Computed values

trigonal InSiS3 in P-31m, No. 162, +0.5% (0001) biaxial strain / DFT-LDA / ΔE vs. the undeformed cell 0.513 meV per atom / average in-plane normal stress (+ tensile, − compressive) 0.783 GPa
rhombohedral TeS2 in R-3m, No. 166 / r2SCAN+D3(BJ) / average volume per atom 24.8 Å^3/atom
TaNb5As2P4 in Imm2, -3% biaxial strain in the (001) plane / DFT (PBEsol) / ΔE vs. the undeformed cell 34.42 meV per atom / average in-plane normal stress (+ tensile, − compressive) -11.23 GPa
B2 CoSi, +0.5% [001] uniaxial strain / PBEsol+SOC / D(E) averaged from about 0.2 eV below to about 0.2 eV above EF 0.894 states/eV per atom / maximum site-projected spin moment 0.471 Bohr magnetons / largest absolute orbital contribution to an atom's magnetic moment 0.013 Bohr magnetons
rhombohedral Al2ZnGeO6 in R3, No. 146, at the lattice parameters of Sc2ZnGeO6 / HSE06 hybrid DFT / computed energy band gap 4.35 eV
LiZr3 in Cmcm / GAM / formation energy per atom 0.29 eV per atom
orthorhombic Ba4Pd2CuAuP4 in Imm2, No. 44 / DFT (PBEsol) / formation energy per atom -0.93 eV per atom
blue gold (AuIn2), -1.6% [111] uniaxial strain / r2SCAN+SOC / D(E) averaged from about 0.2 eV below to about 0.2 eV above EF 0.324 states/eV per atom / average Fermi velocity 11.51 10⁵ m/s / ΔE vs. the undeformed cell 0.715 meV per atom / uniaxial stress (tension positive) -0.933 GPa
Sc2HfGaC in P4/mmm / DFT (PBEsol) / calculated density 6.780 g/cm^3 / mean NN distance 2.385 Å / lattice parameter along the a axis 4.398 Å / unit-cell parameter c 4.433 Å / average Ga-site bond length (12 nearest neighbors) 3.118 Å
monoclinic Ag10InSn in C2/m, No. 12, +1.5% (001) biaxial strain / r2SCAN+SOC / computed energy band gap 0.00 eV
orthorhombic Zr2Ni2Ga in Cmmm, No. 65 / DFT (PBEsol) / average volume per atom 15.9 Å^3/atom
monoclinic ordered HfS1.5Se0.5 in Pm, No. 6 / HSE06 hybrid DFT (remark: doubtful: it includes the strain energy of another functional's geometry) / formation energy per atom -1.69 eV per atom